Calculations on a sheet of VSn₃S₃Se₅ (Pm, monoclinic) (2L) with r²SCAN+D3(BJ) (remark: doubtful) yield an electron work function of 5.82 eV.

Calculations on a (110)-oriented surface of MgIr₄ (I4/m, tetragonal) (film thickness 12.9 Å) with r²SCAN+rVV10 yield an electron work function of 5.18 eV.

Calculations on a (100)-oriented surface of LaRhPdSbAs (P4/nmm, tetragonal) (film thickness 4.5 Å) with HSE06 yield an electron work function of 3.88 eV.

With r²SCAN, we obtain for a (110)-oriented surface of VMnRuCo (F4̄3m, cubic) (film thickness 6.2 Å) (remark: doubtful) an electron work function of 4.74 eV.

With PBEsol, we obtain for the (110) surface of ScHfZn2 (P4/mmm) (6.9 Å film) an electron work function of 4.01 eV.

Calculations on a (0001)-oriented surface of PtCu₃ (P6₃/mmc, hexagonal) (film thickness 10.6 Å) with HSE06 yield an electron work function of 5.03 eV.

Calculations on a (100)-oriented surface of Co₃Ni (I4/mmm, tetragonal) (film thickness 3.5 Å) with PBEsol yield an electron work function of 4.86 eV.

Calculations on a (100)-oriented surface of CoNi₂Si₆ (C2/m, monoclinic) (film thickness 5.7 Å) with PBEsol yield an electron work function of 5.01 eV.

With r²SCAN, we obtain for a (110)-oriented surface of La₈PtAu₂ (C2/m, monoclinic) (film thickness 15.0 Å) an electron work function of 2.73 eV.

With AM05, we obtain for the (100) surface of La2NiGaSi2 (Imm2) (6.2 Å film) an electron work function of 3.15 eV.

With PBEsol, we obtain for a (101) film of Pt₄Ag (film thickness ~10 Å, {531}-oriented with respect to the parent cubic axes, Rh in place of the outermost Pt) an electron work function of 4.90 eV.

Calculations on a (0001)-oriented surface of Pt₃Ag₂ (P3̄m1, trigonal) (film thickness 11.8 Å) with HSE06 (remark: doubtful) yield an electron work function of 5.84 eV.

Calculations on the (001) surface of HfCrP (Pnma) (3.7 Å film) with rMS-RPBEl yield an electron work function of 3.71 eV.

Calculations on a (010)-oriented surface of HfCoSi (Pnma, orthorhombic) (film thickness 9.5 Å) with vdW-DF2 yield an electron work function of 4.70 eV.

With HSE06, we obtain for a (110)-oriented surface of Y₃Cu₂Al (P4/mmm, tetragonal) (film thickness 7.3 Å) an electron work function of 3.40 eV.

With HSE12, we obtain for a (111)-oriented surface of V (Im3̄m, cubic) (film thickness 3.4 Å) (remark: doubtful) an electron work function of 4.09 eV. Measurements on V (Im-3m) find a work function of 4.3 eV (bulk).

With PBEsol, we obtain for a (110)-oriented surface of orthorhombic WP (film thickness 4.2 Å) an electron work function of 4.67 eV.

With PBEsol, we obtain for the (110) surface of ScZrRuAg (P4mm) (4.5 Å film) an electron work function of 3.71 eV.

Calculations on a sheet of Hf2TaS4Se2 (C2/m) (3 layers) with r²SCAN+D3(BJ) yield an electron work function of 5.21 eV.

Calculations on a (001)-oriented surface of RhSb (Pnma, orthorhombic) (film thickness 15.8 Å) with vdW-DF3-opt1 yield an electron work function of 4.75 eV.

With vdW-DF3-opt2, we obtain for a (100) film of HfZrMo (~8 Å thick, outermost Zr replaced by Nb) an electron work function of 3.87 eV.

With PBEsol, we obtain for the (100) surface of Ru3Co3Ni2Al4 (P2/m) (18.2 Å film) an electron work function of 4.83 eV.

With r²SCAN, we obtain for a (112̄0)-oriented surface of ordered Zr₀.₅Ti₀.₅C (R3̄m, rhombohedral) (film thickness 9.5 Å) an electron work function of 3.37 eV.

Calculations on the (100) surface of SrPdAuAs2 (P4/nmm) (8.9 Å film) with LDA yield an electron work function of 4.31 eV.

Calculations on a (100)-oriented surface of Sc₄CS₃ (I4/mmm, tetragonal) (film thickness 5.0 Å) with PBEsol yield an electron work function of 3.16 eV.

Calculations on a neutral S vacancy (site 1 of 3) in a sheet of TaWS3Se (36-atom cell) with PBEsol (remark: doubtful) yield an electron work function of 5.54 eV.

With optPBE-vdW, we obtain for the point defect Vac_{Hf}× in a sheet of HfVS₂Se₂ (36-atom supercell) (remark: doubtful) an electron work function of 5.83 eV.

With rev-vdW-DF2, we obtain for a (100) film of CaRuSn (~9 Å thick, indexed on the ordered crystal's axes, outermost Ca replaced by Cd) (remark: doubtful: a label or description may not fit the structure that was computed) an electron work function of 4.45 eV.

Calculations on a (101̄0)-oriented surface of Y₂SiSe (R3̄m, rhombohedral) (film thickness 7.0 Å) with PBEsol yield an electron work function of 3.72 eV.

Calculations on a (110)-oriented surface of Sc₅Ag₄Zn (P4/mmm, tetragonal) (film thickness 4.8 Å) with HSE06 yield an electron work function of 3.70 eV.

With r²SCAN, we obtain for a (100)-oriented surface of RhAgTe₄ (P2/m, monoclinic) (film thickness 5.1 Å) (remark: doubtful) an electron work function of 4.95 eV.

Calculations on a (100)-oriented surface of SrCuAsF (P4/nmm, tetragonal) (film thickness 10.2 Å) with MS1 yield an electron work function of 3.42 eV.